First-principles data

At the PBE+D3(BJ) level, In3GaP2As2 in Fmm2 (remark: doubtful: it includes the strain energy of another functional's geometry) shows a mixing enthalpy with respect to P-4m2 In2PAs and P-4m2 Ga2PAs of 7.349 meV/atom.

According to PBE+D4, InGa3P2As2 in Fmm2 has a mixing enthalpy with respect to P-4m2 In2PAs and P-4m2 Ga2PAs of 13.71 meV/atom.